Calculations on yttrium titanium tantalate (space group P-31c) with r²SCAN yield a bulk modulus K of 169 GPa. With PET-OMat-S (machine-learned potential), we obtain for Ag1 Cu8 (space group C2/m) a bulk modulus K of 133 GPa. With Stillinger-Weber (force field), we obtain for Cd5 Hg1 S1 Se5 (space group P3m1) a bulk modulus K of 55 GPa. With r²SCAN, we obtain for Bi2 Ca5 O1 Se1 (space group P4/mmm) a bulk modulus K of 49 GPa. Calculations on Ce1 Mg1 Ni2 P2 (space group P-3m1) with SevenNet-l3i5 (machine-learned potential) yield a bulk modulus K of 132 GPa. Calculations on Rb3CrO8 (space group I-42m) with SevenNet-0+D3(BJ) (machine-learned potential) yield a bulk modulus K of 29 GPa. Calculations on KHSe (space group P21/m) with BEEF-vdW (remark: doubtful: it relaxed to a cell whose proportions differ from the given one's by over 8%) yield a bulk modulus K of 12 GPa. Calculations on Cr5 Ni3 (space group Cmmm) with r²SCAN yield a bulk modulus K of 263 GPa. With GGA-PBEsol, we obtain for Ba3 O6 Se1 (space group R-3) a bulk modulus K of 106 GPa. With MACE-MPA-0 (machine-learned potential), we obtain for tellurium (space group Pm-3m) a bulk modulus K of 42 GPa. In the lab, Te (P3121) shows a bulk modulus of 23 GPa (298 K, isothermal). Calculations on Au3 Mo1 (space group R-3m) with HSEsol yield a bulk modulus K of 203 GPa. Calculations on Nb3Ta2Mo2 (space group R-3m) with GGA-PBEsol yield a bulk modulus K of 215 GPa.